Crystal	Space group	Method	Distance to the next valence band [eV]
LiPb2YTe4	P2/m	r2SCAN+rVV10	0.68
orthorhombic Bi3AgO4Cl2	Amm2	DFT (r2SCAN)	0.21
Sr2Cu2TeSeF2	P4mm	DFT (r2SCAN)	0.00
orthorhombic C4H8Cl4O2Te	Cmcm	r2SCAN+rVV10	0.19
Ga4O3(BO3)2	C2/m	DFT (r2SCAN)	0.01
monoclinic Na4Ru(NO2)6·H2O	C2/c	DFT (r2SCAN)	0.00
triclinic AgRb2PSe4	P-1	r2SCAN+rVV10	0.03
trigonal barium aluminum silicate	P-3m1	DFT (r2SCAN)	0.07
monoclinic ScK3F6	P21/c	DFT (r2SCAN)	0.00
Cu3TaSe3S	R3m	DFT (r2SCAN)	0.02
CrVO4-type InPO4	Cmcm	DFT (r2SCAN)	0.00
tetragonal germanium(II) sulfide	P4/m	r2SCAN+rVV10	0.00